Computed values

r2SCAN predicts that Ba₂Rh₃Ir₂B₄ (space group Fmmm) has a field gradient Vzz (Ba) of -19.9 ×10²¹ V/m², a field gradient's asymmetry (Ba) of 0.90, a quadrupole coupling size (Ba) of 113 MHz, a highest NQR line (Ba) of 63.9 MHz, a field gradient Vzz (B) of 0.76 ×10²¹ V/m² and a field gradient's asymmetry (B) of 0.44.

r2SCAN predicts that MoMn₄Zn (space group F4̄3m) has a states at the Fermi level per eV per atom of its element (Mo 4d) of 0.87, a states at the Fermi level per eV per atom of its element (Mn 3d) of 0.76 and a states at the Fermi level per eV per atom of its element (Zn 3d) of 0.016.

r2SCAN gives YNiB₄ (space group Pbam) a field gradient Vzz (Y) of 0.86 ×10²¹ V/m², a field gradient's asymmetry (Y) of 0.82, a field gradient Vzz (Ni) of 2.95 ×10²¹ V/m², a field gradient's asymmetry (Ni) of 0.32, a quadrupole coupling size (Ni) of 11.6 MHz and a highest NQR line (Ni) of 5.88 MHz.

r²SCAN + spin-orbit coupling predicts that FrOH·H₂O (space group Amm2) has a valence spin splitting of 0.00 meV, a conduction spin splitting of 1 meV and a conduction spin splitting coefficient α of 0.10 eV Å.

r2SCAN predicts that ZrAu4In (space group Cmmm) has a calculated band gap of 0.00 eV.

r²SCAN+rVV10 gives Ag₂AuSnSe₄ (space group I4̄2m) a permittivity at 633 nm (ε1) of 3.1 and a permittivity at 633 nm (ε2) of 6.2.

r²SCAN + spin-orbit coupling gives Cs₂Cu₂Sb₂Se₅ (space group P1̄) a valence spin splitting of 0.00 meV, a valence spin splitting coefficient α of 0.00 eV Å, a conduction spin splitting of 0.00 meV and a conduction spin splitting coefficient α of 0.00 eV Å.

r²SCAN+rVV10 predicts that SnSe (space group Fmm2) has a field gradient Vzz (Sn) of -12.6 ×10²¹ V/m², a field gradient's asymmetry (Sn) of 0.15, a field gradient Vzz (Se) of -2.98 ×10²¹ V/m² and a field gradient's asymmetry (Se) of 0.58.

r2SCAN predicts that SrAu9Al2 (space group I41/amd) has a colour CIELAB (L*) of 90, a colour CIELAB (a*) of -1, a colour CIELAB (b*) of 16 and a colour CIELAB (C*) of 16.

r2SCAN predicts that C14 YOs₂ has a plasma frequency of 4.00 eV, a rms Fermi velocity of 3.25 ×10⁵ m/s, a resistivity times mean free path of 10.7 ×10⁻¹⁶ Ω m², a lowest plasma frequency of 3.72 eV, a highest plasma frequency of 4.52 eV and a resistivity times mean free path along best axis of 8.27 ×10⁻¹⁶ Ω m².

r2SCAN predicts that La₈PtGa₂ (space group C2/m) has an interband ε2 (3 eV) of 10 and an interband ε2 (5 eV) of 5.6.

r2SCAN gives La3Pt4Sn4 (space group Immm) (remark: metallic, and in good metals electrons carry most of the heat) a bulk over shear modulus of 2.72, a longitudinal sound speed of 3.81 km/s, a transverse sound speed of 1.89 km/s, a mean sound speed of 2.12 km/s, a Debye temperature of 222 K and a minimum lattice thermal conductivity of 0.52 W/(m K).

r²SCAN+U predicts that K₂FeF₆ (space group C2/m) has a nearest neighbours (Fe–F) of 1.79 Å and a nearest neighbours (K–F) of 2.75 Å.

r²SCAN + spin-orbit coupling gives C₈H₁₈I₄Si₂ (space group P1̄) a valence spin splitting of 0.00 meV, a valence spin splitting coefficient α of 0.00 eV Å, a conduction spin splitting of 0.00 meV and a conduction spin splitting coefficient α of 0.00 eV Å.

r2SCAN predicts that MgMn₂Ni₉ (space group P4/mmm) has a permittivity at 633 nm (ε1) of -1.8 and a permittivity at 633 nm (ε2) of 32.

r²SCAN+rVV10 predicts that Sr₂LaIr (space group Amm2) has an elastic constant (C44) of 19.2 GPa, an elastic constant (C55) of 5.5 GPa and an elastic constant (C66) of 11.9 GPa.

r2SCAN gives La6Cu5Au (space group Immm) an electrons per atom (filled shells, La 5d) of 2.3, a band centre from the Fermi level (filled shells, La 5d) of -1.92 eV, an electrons per atom (filled shells, La 4f) of 0.2, a band centre from the Fermi level (filled shells, La 4f) of -1.49 eV, an electrons per atom (filled shells, Cu 3d) of 9.7 and a band centre from the Fermi level (filled shells, Cu 3d) of -3.00 eV.

HSE06 predicts that SrZnCmRuO6 (space group Pc) has a calculated least direct gap of 2.62 eV.

r2SCAN predicts that Rb₃Li₂AgF₉ (space group P3̄m1) has a volume of 14.9 Å³/atom.

r2SCAN gives ScCo₄Ga₈ (space group I4/mmm) an electrons per atom (filled shells, Ga 4p) of 2.3 and a band centre from the Fermi level (filled shells, Ga 4p) of -4.37 eV.

r2SCAN gives UNiPN (space group P4/nmm) a calculated band gap with spin-orbit coupling of 0.00 eV.

r2SCAN predicts that BaRuF6 (space group P-1) has a bulk modulus of 42 GPa.

r²SCAN+rVV10 predicts that Rb₂VSe₂S (space group C2/m) has a field gradient Vzz (V) of 6.64 ×10²¹ V/m², a field gradient's asymmetry (V) of 0.43, a quadrupole coupling size (V) of 8.35 MHz, a highest NQR line (V) of 1.75 MHz, a field gradient Vzz (S) of -1.90 ×10²¹ V/m² and a field gradient's asymmetry (S) of 0.37.

r²SCAN+rVV10 predicts that BiSb (space group R3̄m) has a volume of 33.2 Å³/atom.